Simulation summary

1. Mn$_{3}$SiB (P$\bar{6}$m2, No. 187), (10$\bar{1}$0) surface plane: r2SCAN meta-GGA surface energy 1.86 J m⁻²
2. Ni$_{2}$Al$_{6}$O$_{11}$ (P$\bar{1}$, No. 2): r2SCAN+U ρ 4.29 g/cm^3, energy above the convex hull of competing phases 24 meV atom⁻¹